DFT results

According to DFT-HSE06, monoclinic LiCe₂Cl₆ in P2₁/c, no. 14 has a largest sphere-integrated Ce moment magnitude of 1.39 μB. According to DFT-r2SCAN, τ-boride U₂Co₂₁B₆ has an Im ε_inter at ħω = 3 eV of 17 and an Im ε_inter at ħω = 5 eV of 9.0.